initially bare a-HfO₂ after replacement of 2.5 O/nm² with Br (2 Br per O replaced), 1.20 nm² cell by r2SCAN+rVV10 (remark: a rebuilt layer, which a real surface needn't reach; one patch of a glass that a learned potential made) -> initial mean Bader charge of surface Hf later bonded to 1 added Br 2.67 e, mean Bader charge of surface Hf bonded to 1 added Br, after modification 2.66 e, average initial length of the Hf–O back bonds left unbroken by the modification, for surface Hf atoms that bond to 1 added Br 2.128 Å, avg. Hf-O back bond length, modified surface, intact bonds, surface Hf with 1 added Br 2.104 Å
AlMe2(OiPr) adsorbed on amorphous InGaZnO4 with 6.9 OH per nm², coverage 0.86 per nm², intact by ωB97M-V//r2SCAN+rVV10 (remark: not checked against measurements; one small patch, and a learned potential made the glass; counts from the monomer, though the vapour can be largely dimers; the surface is metastable, as it has a lower form; a bond of the surface opens) -> E_ads (negative for stable adsorption) -3.01 eV
Al–Sb pair (neutral atoms, isolated), lowest electronic state found, classical scattering by the repulsive part of the potential, by centre-of-mass energy by scalar-relativistic r2SCAN (remark: not checked against measurements) -> diffusion cross section at 100 eV 3.87 Å², diffusion cross section at 300 eV 2.33 Å², diffusion cross section at 1000 eV 1.20 Å²
HexSH adsorbed on hydroxylated monoclinic ZrO2(-111), with 4.5 bridging OH per nm², coverage 0.75 per nm², intact by HSE06-D3//r2SCAN+rVV10 (remark: not checked against measurements; at best metastable, as a reacted form is lower in r2SCAN+rVV10) -> E_ads (negative for stable adsorption) -1.42 eV
amorphous SiO₂ with 4.1 OH per 100 Å² of surface, (cyclopentadienyl)tris(dimethylamido)hafnium adsorbed on a full inhibitor layer of methanesulfonic acid (bound by MeSO3H + OH* → CH3SO3* + H2O; 3.4 per nm²), less one molecule per cell,, 1.45 nm² cell by rev-vdW-DF2//r2SCAN+rVV10 (remark: not checked against measurements; one patch of a glass that a learned potential made; the slab has a lower form) -> molecular adsorption energy (negative if bound) -0.69 eV
parallel-plate capacitor of wurtzite-type GaN(0001) with both Ag(111) plates grounded, 8 cation planes thick, fcc Ag strained to fit the film, abrupt single-domain model by r2SCAN+rVV10 (remark: not checked against measurements) -> zero-field out-of-plane polarisation of the structure at the film centre, referenced to the layered hexagonal structure 131.5 μC/cm2, electric flux density at the center of the film 129.0 μC/cm2, out-of-plane strain at the film centre with respect to bulk constrained to the same in-plane lattice -0.4 %, bulk-averaged out-of-plane polar cation–anion offset Δz_bulk 0.64 Å
amorphous Ga-Zn oxide (Ga:Zn = 5:1), O atom (neighbours Ga at 1.79 Å (which has 4 O), Ga at 1.81 Å (5 O); 2.86 Å from the defect) at an O vacancy holding one H (charge -1; as H on metal; the missing O was bonded to 3 Ga; nearest metals Ga at 1.5 Å, Ga at 1.7 Å, Ga at 2.1 Å, Ga at 3.2 Å and Ga at 3.4 Å) by HSE06 ΔSCF on r2SCAN geometries (remark: not checked against measurements; a learned potential made the glass; metals trap two of the electrons, and in HSE06 such forms are almost never as stable as charge +1; without the cell's charged background, about 0.2 eV higher per unit of positive charge) -> O 1s core-level binding energy shift relative to the O average in the defect-free film -1.11 eV
the aqueous half-reaction [CrO2Cl2(H2O)2] + 3 H⁺ + 3 e⁻ ⇌ [CrCl2(OH)(H2O)3] by ωB97M-V/SMD//B3LYP-D4 with 12 explicit outer waters (remark: the method's mean absolute error on like measurements is 0.19 V) -> standard electrode potential relative to the standard hydrogen electrode (SHE) 1.90 V
reaction Ru(dmbd)(CO)3* → Ru(dmbd)(CO)2* + CO* on Ru(0001) precovered with 5.0 O per nm², 1.59 nm² cell, dmbd: 2,3-dimethylbutadiene by RPBE//rev-vdW-DF2 (remark: the top lies below the separated reactants or products) -> ETS − EIS, with the adsorbed reactant as initial state -0.01 eV, transition-state energy relative to the gas-phase reactant -0.24 eV, ΔEa,app (covered − clean), with gas-phase reference states 0.71 eV
Si₃N₄ (silicon nitride), Si PKA, β-Si3N4 structure, bonded to 4 N, 182-atom cell at 0 K, kicked about 3° off the line of one of its bonds, towards that neighbour, 3° from pointing at a bonded neighbour, 90° from the c axis, on a line that passes 0.1 Å from the N atom 1.7 Å ahead, one trajectory after a recoil of 22.6 eV by r2SCAN molecular dynamics -> E_kin of the PKA at 37.58 fs 0.72 eV, E_kin of the PKA at 55.97 fs 0.37 eV, E_kin of the PKA at 83.86 fs 1.08 eV, E_kin of the PKA at 122.43 fs 0.11 eV, E_kin of the PKA at 184.24 fs 0.20 eV, E_kin of the PKA at 275.46 fs 0.06 eV
hexagonal lanthanum oxide, point defect Niᵢ by HSE06 hybrid DFT (remark: a lower state may be missing; this method missed its lab check on levels) -> zero-phonon line (ZPL) for electron capture at q = +2 2.71 eV, E_rel (e⁻ capture at q = +2) 1.31 eV, mean energy of the phonons coupled to electron capture by a center of charge +2 50 meV, classical barrier for nonradiative electron capture in the +2 charge state 0.37 eV, free-to-bound emission peak (radiative electron capture, initial q = +2) 1.40 eV, free-to-bound emission linewidth at room temperature (electron capture in charge state +2) 0.70 eV
initially bare Si0.5Ge0.5(100), with buckled dimers (p(2×2)), after adsorbing 3.3 F per nm², reaction 1/2 F2(g) → F(surface), 1.23 nm² cell by rev-vdW-DF2//r2SCAN+rVV10 (remark: r2SCAN+rVV10 missed its lab check on metals; one random arrangement of the alloy) -> mean energy change of the reaction on going from zero to this coverage -4.39 eV, mean energy change of the reaction on going from 1.6 nm⁻² to this coverage -4.45 eV